At the r²SCAN+rVV10 level, the (211) surface of tetragonal Cs4InI5 [P4] shows a surface energy of 0.22 J/m². At the r²SCAN level, the (213) surface of tetragonal barium ditelluride (BaTe2) [I4/mcm] shows a surface energy of 0.45 J/m². At the r²SCAN level, the (221) surface of FeSi-type RuSi [P213] (remark: may be polar) shows a surface energy of 2.49 J/m². At the r²SCAN+rVV10 level, the (001) surface of monoclinic C4N4S3 [P21/m] shows a surface energy of 0.14 J/m². According to r²SCAN, the (001) surface of Ti4CN2 [Cmcm] has a surface energy of 2.06 J/m². According to r²SCAN, the (210) surface of orthorhombic MnNiAs [Pnma] has a surface energy of 0.91 J/m². According to r²SCAN+U, the (121) surface of monoclinic Mg3VO4 [P2/c] has a surface energy of 1.17 J/m². According to r²SCAN+rVV10, the (012) surface of C6O2F4 [P21/c] has a surface energy of 0.19 J/m². According to r²SCAN+rVV10, the (11-1) surface of monoclinic CdSnSbP [Cc] has a surface energy of 0.68 J/m². At the r²SCAN level, the (100) surface of tetragonal MnCo5Ga2 [P4/mmm] shows a surface energy of 2.11 J/m². According to r²SCAN+rVV10, the (110) surface of cubic CaGdHg2 [Fm-3m] has a surface energy of 0.98 J/m². At the r²SCAN level, the (100) surface of triclinic K2NaH2IO6·4H2O [P-1] shows a surface energy of 0.40 J/m². At the r²SCAN level, the (301) surface of tetragonal Fe2CoB2 [P4/mbm] shows a surface energy of 2.83 J/m². According to r²SCAN, the (001) surface of tetragonal CaCoN [P42/mmc] (remark: may be polar) has a surface energy of 1.70 J/m². At the r²SCAN level, the (10-11) surface of rhombohedral ScAsO3 [R3m] shows a surface energy of 0.81 J/m². According to r²SCAN, the (111) surface of Rb4HgS3 [Cc] (remark: perhaps lowered by a distortion) has a surface energy of 0.23 J/m².